First-principles data

crystal & system & method & remark & length of the shortest nitrogen–aluminum bond [Å] & maximum N–Al bond length [Å] & nitrogen–hafnium bond distance to the adsorbate [Å] \\
\hline
bare AlN(10$\bar{1}$0) surface & surface N atom (bonded to 3 Al, and to Hf of the adsorbate; level with the adsorbate-free surface's top heavy atom) beside the adsorbed product of the step Hf(NMe2)4 → Hf(NMe2)3* + NMe2*, 1.08 nm⁻² coverage & r²SCAN+rVV10 & the product may have lower forms & 1.88 & 1.90 & 2.14 \\